DFT results

PdC$_{6}$N$_{4}$H$_{8}$Cl$_{2}$ [P$\bar{1}$] by r2SCAN+rVV10 → enthalpy of formation -0.14 eV per atom
NiIn$_{2}$Se$_{4}$ [P1] by r2SCAN+rVV10 → enthalpy of formation -0.53 eV per atom
Ba$_{3}$SrTe$_{4}$ [Cmmm] by r2SCAN+rVV10 → enthalpy of formation -2.09 eV per atom
Y$_{8}$Ni$_{2}$Pd [C2/m] by r²SCAN → enthalpy of formation -0.26 eV per atom